- Ta4Fe5Zn in P4/mmm: r2SCAN meta-GGA states at Fermi level with spin-orbit coupling 0.54 per eV per atom, cohesive energy with spin-orbit coupling 5.48 eV/atom
- TiRhIrGa in F-43m: r2SCAN meta-GGA states at Fermi level with spin-orbit coupling 0.46 per eV per atom
- orthorhombic Y4AlSn3 in #25: r2SCAN meta-GGA states at Fermi level with spin-orbit coupling 0.57 per eV per atom
- cubic PrRu4Sb12 in #204: r2SCAN meta-GGA states at Fermi level with spin-orbit coupling 0.47 per eV per atom
- LaPt4ZnAl2 in R-3m: r2SCAN meta-GGA states at Fermi level with spin-orbit coupling 0.36 per eV per atom, cohesive energy with spin-orbit coupling 5.14 eV/atom
- YSb3 in Pmm2: r2SCAN+rVV10 states at Fermi level with spin-orbit coupling 0.05 per eV per atom
- La2Ir3AgAs4 in P-4m2: r2SCAN meta-GGA states at Fermi level with spin-orbit coupling 0.40 per eV per atom
- tetragonal PdPt12Zn3 in #123: r2SCAN meta-GGA states at Fermi level with spin-orbit coupling 0.84 per eV per atom
- hexagonal Hf6InSb2 in #189: r2SCAN meta-GGA states at Fermi level with spin-orbit coupling 0.31 per eV per atom
- orthorhombic BaAuAs2 in #63: r2SCAN+rVV10 states at Fermi level with spin-orbit coupling 0.36 per eV per atom
- monoclinic Hf3Cu2Al4 in #12: r2SCAN meta-GGA states at Fermi level with spin-orbit coupling 0.41 per eV per atom, cohesive energy with spin-orbit coupling 4.89 eV/atom
- monoclinic CaYAuTe3 in #12: r2SCAN+rVV10 states at Fermi level with spin-orbit coupling 0.04 per eV per atom
- orthorhombic LaIrGe2 in #71: r2SCAN meta-GGA states at Fermi level with spin-orbit coupling 0.44 per eV per atom
- tetragonal SrMgPt2Zn in #119: r2SCAN meta-GGA states at Fermi level with spin-orbit coupling 0.35 per eV per atom
- Pd6In2Bi in P-62m: r2SCAN meta-GGA states at Fermi level with spin-orbit coupling 0.36 per eV per atom
- tetragonal Th3Ni2B2C3 in #139: r2SCAN meta-GGA states at Fermi level with spin-orbit coupling 0.39 per eV per atom
- monoclinic Nb4W4Mo3 in #12: r2SCAN meta-GGA states at Fermi level with spin-orbit coupling 0.44 per eV per atom
- V3Pt5 in P4/mmm: r2SCAN meta-GGA states at Fermi level with spin-orbit coupling 0.70 per eV per atom, cohesive energy with spin-orbit coupling 5.53 eV/atom
- tetragonal Ce2Ir2Pb in #127: r2SCAN meta-GGA states at Fermi level with spin-orbit coupling 0.88 per eV per atom
- monoclinic Ca2Rh2Ga3Sn in #8: r2SCAN meta-GGA states at Fermi level with spin-orbit coupling 0.46 per eV per atom
- GeTe2 in Ibam: r2SCAN+rVV10 states at Fermi level with spin-orbit coupling 0.10 per eV per atom
- tetragonal La2Ni3IrP4 in #115: r2SCAN meta-GGA states at Fermi level with spin-orbit coupling 0.32 per eV per atom, cohesive energy with spin-orbit coupling 5.18 eV/atom
- monoclinic Pt3IrTe8 in #12: r2SCAN+rVV10 states at Fermi level with spin-orbit coupling 0.18 per eV per atom
- Sc2RhPtAl4 in Amm2: r2SCAN meta-GGA states at Fermi level with spin-orbit coupling 0.52 per eV per atom, cohesive energy with spin-orbit coupling 5.05 eV/atom
- hexagonal TiTaB4 in #191: r2SCAN meta-GGA states at Fermi level with spin-orbit coupling 0.23 per eV per atom, cohesive energy with spin-orbit coupling 7.08 eV/atom
- hexagonal HfV2B6 in #191: r2SCAN meta-GGA states at Fermi level with spin-orbit coupling 0.33 per eV per atom, cohesive energy with spin-orbit coupling 6.63 eV/atom
- monoclinic BiSc6Se2S3 in #12: r2SCAN meta-GGA states at Fermi level with spin-orbit coupling 0.42 per eV per atom
- monoclinic La6Si2AsI3 in #12: r2SCAN+rVV10 states at Fermi level with spin-orbit coupling 0.47 per eV per atom
- tetragonal Ba2PdCu3Sb4 in #115: r2SCAN meta-GGA states at Fermi level with spin-orbit coupling 0.38 per eV per atom
- trigonal AgPtIrO6 in #163: r2SCAN meta-GGA states at Fermi level with spin-orbit coupling 0.39 per eV per atom
- tetragonal Ta3WRu2 in #123: r2SCAN meta-GGA states at Fermi level with spin-orbit coupling 0.57 per eV per atom, cohesive energy with spin-orbit coupling 7.40 eV/atom
- monoclinic Th2CoAu in #11: r2SCAN meta-GGA states at Fermi level with spin-orbit coupling 0.71 per eV per atom